Calculations on a free-standing 1.94 nm thick (100) film of orthorhombic iridium monosilicide (space group Pnma, orthorhombic) (21 atomic layers, both faces Si-terminated and cut 1.00 Å above the next Ir layer, 300 K, current along [010], by projection on atomic spheres) with r²SCAN yield a share of the ballistic conductance (layer 1 from the top, Si) of 0.9 %, a share of the ballistic conductance (layer 2 from the top, Ir) of 13.9 %, a share of the ballistic conductance (layer 3 from the top, Si) of 0.6 %, a share of the ballistic conductance (layer 4 from the top, Si) of 0.6 %, a share of the ballistic conductance (layer 5 from the top, Ir) of 12.4 % and a share of the ballistic conductance (layer 6 from the top, Si) of 0.5 %. With r²SCAN, we obtain for a free-standing 1.34 nm diameter [0001] nanowire of hexagonal tantalum(III) nitride (space group P-6m2, hexagonal) (38 atoms per repeat, as Ta19N19, 300 K, current along the wire, by projection on atomic spheres) (remark: a lower magnetic state may have been missed; magnetic here, unlike the bulk, perhaps spuriously) a share of the ballistic conductance (on the undercoordinated atoms) of 68.0 %.